chalcopyrite copper gallium disulfide (uniaxial strain ∥ [110]: -2%) was studied in SCAN0, where its calculated Eg (direct) equals 3.125 eV. In experiments on unstrained CuGaS2 (chalcopyrite, I-42d), the band gap is 2.38 eV (298 K).

rhombohedral Al₂Ga₂N₃P (No. 160) (under biaxial strain of +1% in the (0001) plane) was studied in r²SCAN, where its electronic density of states near the Fermi level (within about 0.2 eV) equals 0.062 states/eV per atom, its strain-induced change in total energy equals 2.300 meV/atom and its ⟨σ∥⟩ (tension positive) equals 2.965 GPa.